Sn2Hf (P6_222), (0001) face, 5.1 Å thick film | DFT (r2SCAN) | density of states within about 0.2 eV of the Fermi level 0.735 states/eV per atom
MnFeSSe (R3m), (11-20) face, 5.2 Å thick film | DFT (PBEsol) | density of states within about 0.2 eV of the Fermi level 0.770 states/eV per atom | spin polarisation near the Fermi level -19.53 % | largest spin moment on one atom 3.341 μB
Ge3Si2C (Cm), (010) face, 5.4 Å thick film | DFT (PBEsol) | density of states within about 0.2 eV of the Fermi level 0.400 states/eV per atom
zinc-blende BiGa, (110) face, 11.4 Å thick film | WC (remark: doubtful) | density of states within about 0.2 eV of the Fermi level 0.048 states/eV per atom